First-principles data

crystal & symmetry & theory & remark & result \\
\hline
CeZrPd$_{2}$Sb$_{2}$ & P$\bar{3}$m1, #164 & PBEsol & not the ground state & second-order elastic constant C$_{13}$ 69.62 GPa; second-order elastic constant C$_{33}$ 112.0 GPa; second-order elastic constant C$_{44}$ 41.10 GPa; largest local magnetic moment (spin contribution) 0.559 μ_B; Voigt-Reuss-Hill Poisson ratio ν$_{VRH}$ 0.320; longitudinal sound speed in the polycrystalline material 4.176 km/s \\
ScAgTe$_{2}$ & R3m, #160 & SevenNet-0 (machine-learned potential) & - & mean atomic volume 29.8 A^3/atom \\